{"formula": "porous organosilicate glass (SiCOH) with a CH3:Si ratio of 2:3 (Si₂₇C₁₈O₄₅H₅₄ model)", "case": "reaction Si-O + H2O → Si-OH + H-O of one molecule with one Si-O bond, at one 1.63 Å bond picked for a low product, with the attacked Si bonded to 3 O and 1 C, and the leaving O to 2 Si at an angle of 160° to the bond, at the transition state", "xc": "r2SCAN+rVV10", "remark": "the glass is a bond-switching model", "distance from the attacked Si to the leaving O [Å]": 1.95, "distance from the attacked Si to the molecule's O [Å]": 1.80, "distance from the molecule's O to the transferred H [Å]": 1.50, "distance from the leaving O to the transferred H [Å]": 1.02}
{"formula": "amorphous phase of SiO₂", "case": "reaction Si-O + CH3OH → Si-OCH3 + H-O of one molecule with one Si-O bond, after reaction at a typical 1.63 Å bond between the Si under attack (4 O neighbors) and the leaving O (2 Si neighbors, bond angle 126°)", "xc": "r2SCAN+rVV10", "remark": "a learned potential made the glass", "distance from the attacked Si to the leaving O [Å]": 3.24, "distance from the attacked Si to the molecule's O [Å]": 1.65, "distance from the molecule's O to the transferred H [Å]": 1.51, "distance from the leaving O to the transferred H [Å]": 0.99}